DFT results

crystal & system & method & remark & PL FWHM (0 K, electron capture, initial charge +1) [eV] \\
\hline
baddeleyite-type hafnium oxide & $\mathrm{Co_{Hf}}$, net spin moment: 2 μB for charge +1, 3 μB for charge 0, metastable defect configuration for charge 0 & HISS & the same atoms are lower as another defect; the spin is unsure; a lower electronic state was found; such values missed their lab check & 0.61 \\